Simulation summary

formula; space group; system; functional; result
YSc2GaN4; R-3m; on the lattice of YSc2InN4; HSE06; computed band-gap energy 1.57 eV
La5ScO9; R3; -; PBE; formation enthalpy -3.43 eV per atom